Task: estimate the GGA-PBEsol result for AuHg3 (Pm-3m).
Answer: density of states within about 0.2 eV of the Fermi energy 0.383 states/eV per atom